Q: What does B3LYP-D4/C-PCM with 12 explicit outer waters give for [TaO(C<sub>2</sub>H<sub>4</sub>NO<sub>2</sub>)(OH)<sub>4</sub>]2- (solvent: water) (octahedral, singlet, ligand bound by 1 amine N; ligand, in any protonation state: glycinate)?
A: The mean tantalum–amine nitrogen bond length is 2.446 angstrom, the mean Ta–O(oxido) bond length is 1.826 angstrom, the mean Ta–O(hydroxo) distance is 2.017 angstrom, the number of solute–H···OH₂ hydrogen bonds to the outer waters is 2 and the number of H-bonds accepted from outer-shell waters is 10.